A surface Co atom (bonded to 9 Co, and to Cl and Mo of the adsorbate; level with the adsorbate-free surface's top heavy atom; one of 4 alike) beside reacted MoCl5 (split into Cl4Mo (on Co) and Cl (on Co)) on Co(0001) (clean surface) (surface coverage 1.19 nm⁻²) was studied in PBEsol ΔSCF on r2SCAN+rVV10 geometries (remark: its lab check passed, but had no case like this; its calibration, in a metal, may not carry over; other products may be lower; about the mean of a spin-split line), where its Co 2p3/2 core-electron binding energy (CEBE) from EF on a scale anchored to one measured line equals 778.02 eV.
Within r2SCAN ΔSCF on r2SCAN+rVV10 geometries, a surface Co atom (bonded to 7 Si, and to 2 C of the adsorbate; 0.4 Å below the adsorbate-free surface's top heavy atom) beside intact adsorbed CpH on adsorbate-free CoSi2(111) cut to expose an intact Si-Co-Si sandwich layer (surface coverage 0.91 nm⁻²) (remark: its lab check passed, but had no case like this; its calibration, in a metal, may not carry over) is found to have a Co 2p3/2 core-electron binding energy (CEBE) from EF on a scale anchored to one measured line of 778.44 eV.